Computed values

We ran PET-MAD-S 1.6+D3(BJ) (machine-learned potential) on Ca3SbBrCl2 (P4/mmm) (remark: without LO-TO splitting) and found that its ω_max(Γ) is 273 cm⁻¹. We ran DFT (LDA) on TiMoMn4 (F-43m) and found that its electronic density of states near the Fermi level (within about 0.2 eV) is 1.639 states/eV per atom. When Mg2Hg2S3Se (Cmm2) is calculated with B1WC, the computed electronic band gap is 1.9 eV. We ran DFT-r2SCAN on In2Ti2Al3Sb7 (R3m) and found that its computed electronic band gap is 0.0 eV. We ran DFT-HSE06 on Y2Co6Al3B (P-6m2) (-1% [0001] uniaxial strain) (remark: doubtful) and found that its spin polarization near EF is 47.65 %, its ΔE vs. the undeformed cell is 0.747 meV/atom and its stress along the uniaxial loading direction (positive for tension) is -1.643 GPa. We ran DFT-PBEsol on γ-Nb4N3 (I4/mmm) and found that its volume is 12 Å^3/atom. When LuAg2 (P6/mmm) is calculated with DFT-PBEsol, the electronic density of states near the Fermi level (within about 0.2 eV) is 0.646 states/eV per atom, the mean magnitude of the group velocity on the Fermi surface is 5.667 10⁵ m/s, the Voigt–Reuss–Hill shear modulus is 25.28 GPa, the isotropic Young's modulus in the Voigt–Reuss–Hill (VRH) scheme is 68.95 GPa, the second-order elastic constant C11 is 151.6 GPa and the second-order elastic constant C12 is 109.7 GPa. When CsRb3Na2Li2Te4 (Fmm2) is calculated with DFT-PBEsol, the computed electronic band gap is 2.1 eV. We ran DFT-PBEsol on Sn3GeTe4 (P2/c) and found that its calculated density is 6.561 g/cc, its mean nearest-neighbor separation is 3.043 Å, its lattice parameter a is 7.605 Å, its unit-cell parameter b is 8.743 Å, its unit cell dimension c is 7.580 Å and its lattice parameter β (conventional cell) is 109.4 deg. When InTlF6 (R-3) is calculated with RPA@r²SCAN, the formation energy is -2.3 eV/atom. When Ge7Si (P-4m2) (-2.4% biaxial strain in the (001) plane, other dimensions held) is calculated with B3LYP (remark: doubtful: the k-mesh, or the interpolation on it, may be too coarse), the computed electronic band gap is 1.5 eV. When C2H8IN (C2/m) (P = 1.5 GPa) is calculated with HSE06+D3(BJ), the volume is 10 Å^3/atom.